Calculated properties

## the gas-phase reaction Si(CH3)2(N(CH3)2)2 + Si(OH)(OSiH3)3 → Si(OH)(CH3)2(N(CH3)2) + Si(OSiH3)3(N(CH3)2), second reactant: a molecular model of a lone silanol; surface modeled: silica
ωB97X-D3(BJ) results
Si-N distance (reacting bond in the first reactant): 1.73 Å
Si-N Mayer bond order (reacting bond in the first reactant): 1.09
Hirshfeld charge on the Si in the first reactant: 0.43 e
Si-O distance (reacting bond in the second reactant): 1.63 Å
Si-O Mayer bond order (reacting bond in the second reactant): 1.34
Hirshfeld charge on the Si at the reaction site in the second reactant: 0.61 e